Simulation summary

| crystal | symmetry | case | method | mean nearest-neighbor separation [Å] | z_max − z_min of the slab's atomic positions [Å] | minimum atomic pair distance r_min [Å] |
|---|---|---|---|---|---|---|
| tetragonal NbNi₈ | I4/mmm, tetragonal | (100)-oriented surface, 3.7 Å slab | DFT-PBEsol | 2.378 | 2.400 | 2.233 |
| HfCu2Al | P63/mmc | (10-10) surface, 3.6 Å film | DFT-r2SCAN | 2.534 | 2.881 | 2.499 |
| orthorhombic Ga₅PAs₄ | Imm2, orthorhombic | (100)-oriented surface, 4.0 Å slab | DFT-r2SCAN | 2.354 | 2.609 | 2.282 |
| trigonal Cs₂TaBr₆ | P-3m1, trigonal | (0001)-oriented surface, 12.5 Å slab | DFT-r2SCAN | 2.833 | 9.341 | 2.565 |
| cubic TiNb₂Mo | Fm-3m, cubic | (110)-oriented surface, 4.5 Å slab | DFT-r2SCAN | 2.602 | 2.254 | 2.561 |
| tetragonal Pt₃AuZn₄ | P4/mmm, tetragonal | (110)-oriented surface, 10.1 Å slab | DFT-r2SCAN | 2.630 | 8.359 | 2.551 |
| TlFeBr3 | Pnma | (001) surface, 7.5 Å film | DFT-HSE06 | 2.699 | 6.122 | 2.522 |
| tetragonal YCuP | I4₁md, tetragonal | (110)-oriented surface, 4.1 Å slab | DFT-r2SCAN | 2.439 | 2.706 | 2.249 |
| tetragonal TaPd₂ | I4/mmm, tetragonal | (001)-oriented surface, 16.7 Å slab | DFT-r2SCAN | 2.734 | 15.30 | 2.729 |
| tetragonal Ir₈Rh | I4/mmm, tetragonal | (100)-oriented surface, 12.2 Å slab | DFT-r2SCAN | 2.632 | 10.60 | 2.589 |
| orthorhombic LaSc₂Ga₄ | Immm, orthorhombic | (100)-oriented surface, 8.1 Å slab | DFT-r2SCAN | 2.678 | 6.599 | 2.409 |
| trigonal CoCu₂Al₃ | P3m1, trigonal | (11-20)-oriented surface, 6.8 Å slab | DFT-r2SCAN | 2.427 | 5.630 | 2.360 |